Simulation summary

free-standing (111) slab of monoclinic (P21/c) HfO2 with 6 cation layers, Hf-site La doping at mid-thickness, 2 La and 1 vacant O site per 49 Å² of film, uncapped; r²SCAN on r²SCAN+rVV10 geometries (remark: not checked against measurements); energy to incorporate lanthanum from hexagonal La2O3 while expelling monoclinic HfO2: 0.930 eV per La; absolute value of the change in the vacuum potential jump on dopant incorporation: 0.11 eV